Computed values

Q: What does LAK on r²SCAN geometries give for an O atom (bonded to 3 In and 1 Zn at 1.99 to 2.43 Å) in amorphous InGaZnO₄ with a low mass density of 5.53 g cm⁻³ (defect-free, melt-quenched sample 6) (remark: such values missed their lab check; a learned potential made the glass)?
A: The ¹⁷O quadrupolar coupling constant C_Q is 1.93 MHz.